[DFT (LDA)] bilayer of HfSSe (Se-Hf-S from the bottom) on HfSSe (S-Hf-Se from the bottom) sliding from AbC AcB to AbC BaC stacking, stacking sequence read from the bottom up, capital letters denote anions (remark: not checked against measurements; the LDA lacks long-range dispersion): interlayer binding energy = 11.88 meV/Å²
[r2SCAN with a full core hole] non-crystalline In–Ga–Zn oxide with [In]:[Ga]:[Zn] = 3:2:1, O atom (neighbours Ga at 2.01 Å (which has 5 O), In at 2.12 Å (5 O), In at 2.12 Å (5 O), Zn at 2.15 Å (5 O)), pristine, quenched model 1, 1 eV broadening, energies calibrated against the measured ZnO peak (remark: such values missed their lab check; a learned potential made the glass): onset of the O K-edge absorption (where the cross-section reaches 0.25 Mb) = 531.88 eV, centroid of the O K-edge absorption (over 528 to 548 eV) = 538.52 eV, peak energy of the O K-edge absorption (1st of 3 peaks) = 533.8 eV, peak energy of the O K-edge absorption (2nd of 3 peaks) = 537.7 eV, peak energy of the O K-edge absorption (3rd of 3 peaks) = 539.8 eV
[r2SCAN+rVV10//rev-vdW-DF2] atomic H on Rh (111) pre-dosed with MeCp at 1.9 nm⁻², in-plane cell area 1.57 nm² (remark: the same calculation in rev-vdW-DF2 missed its lab check on clean surfaces; the slab's lower magnetic state isn't used; the clean surface's cell may differ in width): change in adsorption energy from the clean surface (positive if weaker) = 0.03 eV
[DFT (r2SCAN)] non-crystalline In–Ga–Zn oxide with [In]:[Ga]:[Zn] = 1:3:6, O atom (bonded to 2 In and 2 Zn; 2.52 Å from the defect) at an O vacancy holding two H (charge 0; as two H on metals; the missing O was bonded to 1 Ga and 3 Zn; nearest metals Ga at 1.6 Å, Zn at 2.1 Å, Zn at 2.2 Å, Zn at 2.7 Å and Zn at 3.4 Å) (remark: not checked against measurements; a learned potential made the glass; with the core hole its sign may differ): initial-state O 1s binding-energy shift (relative to its element's mean in the defect-free film) = -0.19 eV, initial-state O 1s binding-energy shift (relative to the same atom without the defect) = -0.11 eV